DFT results

r2SCAN+rVV10//rev-vdW-DF2 predicts that H2_ad → 2 H_ad on Ru(0001) with a preadsorbed O layer of 11.8 atoms nm⁻² (1.02 nm² of surface per periodic cell) (remark: the same calculation in rev-vdW-DF2 missed its lab check on clean surfaces' barriers; it binds differently on the clean surface) has an E_TS(covered) − E_TS(clean), both relative to the gas phase of 0.68 eV.
r2SCAN+rVV10//rev-vdW-DF2 gives SiI_ads → I_ads + Si_ads on Si-precovered Mo(110), with 16.9 × 10^14 Si atoms/cm² already on the surface (1.12 nm² of surface per periodic cell) (remark: the same calculation in rev-vdW-DF2 missed its lab check on clean surfaces' barriers; the barrier may be too high, as the path starts above the reactants' lowest state; the saddle has no imaginary mode on a rigid slab; the clean surface's value is doubtful) an E_TS(covered) − E_TS(clean), both relative to the gas phase of 1.89 eV.
RPBE//rev-vdW-DF2 predicts that the reaction IrF6* → IrF5* + F* on Ir(111) precovered with 7.8 Si per nm² (1.03 nm² cell) (remark: the surface itself rearranges; it binds differently on the clean surface; further bonds break past the saddle) has an E_TS(covered) − E_TS(clean), both relative to the gas phase of -2.77 eV.
optB88-vdW//rev-vdW-DF2 predicts that the reaction H2* → 2 H* on Rh(111) precovered with 1.3 acac per nm² (1.57 nm² cell, acac: acetylacetonate) (remark: the same calculation in rev-vdW-DF2 missed its lab check on clean surfaces' barriers; the clean surface's cell may differ in width) has an E_TS(covered) − E_TS(clean), both relative to the gas phase of 0.01 eV.